DFT results

[r2SCAN with the gap of HSE06, with independent particles] Li2AgIn2AlTe6 (I-42d): k (film, λ = 248 nm) = 1.68, film RI at 248 nm = 2.75
[r2SCAN+U] spinel In2MnO4: density ρ = 6.25 g cm⁻³, formation energy with respect to competing phases = -6 meV per atom